Simulation summary

Nb₃In [Pm-3n, cubic]
functional: GGA-PBEsol
DOS within ~0.2 eV of EF: 1.557 states/eV per atom

Rb₅AgTe₃ [P-62m, hexagonal]
functional: r²SCAN
mean atomic volume: 49 A^3/atom

In₃AlN₄ [Pm, monoclinic], (001) plane strained biaxially by -1.5%
functional: GGA-PBEsol
computed bandgap: 0.4 eV

Hf₂TiVO₈ [P2, monoclinic], uniaxially strained by -1.2% along [010]
functional: GGA-PBEsol
mean atomic volume: 12 A^3/atom

In₃AlGa₂S₃Se₃ [Cm, monoclinic]
functional: r2SCAN+D3(BJ)
ΔHf: -0.7 eV/atom

Pt₂NiCu₉ [P4/mmm, tetragonal], under biaxial strain of -3% in the (110) plane, other dimensions fixed
functional: DFT-LDA
energy difference ΔE with respect to the unstrained lattice: 34.36 meV per atom
⟨σ∥⟩ (tension positive): -16.88 GPa

Ni2HfTiO6 [R3], -0.8% biaxial strain in the (0001) plane
functional: GGA-PBEsol
max. atomic spin moment ms: 1.516 μ_B

InGa₂Al₂Sb₅ [R3m, rhombohedral], under biaxial strain of +2% in the (0001) plane, other dimensions fixed
functional: GGA-PBE
energy difference ΔE with respect to the unstrained lattice: 7.961 meV per atom
⟨σ∥⟩ (tension positive): 1.985 GPa

vacancy-ordered double perovskite Cs₂SnCl₆ [Fm-3m, cubic], uniaxially strained by +2.4% along [001]
functional: GGA-PBEsol
low-frequency dielectric constant: 6

HfSSe [Cm, monoclinic]
functional: rVV10
mean atomic volume: 24 A^3/atom

Mg5ZnO6 [C2/m]
functional: GGA-PBE
remark: doubtful
directionally averaged hole effective mass (harmonic mean): 2.721 m0

Co₃Pd₂Ni₂ [R3m, rhombohedral], (0001) plane strained biaxially by +1.6%
functional: GGA-PBE
net magnetic moment μ: 1.0 μB/atom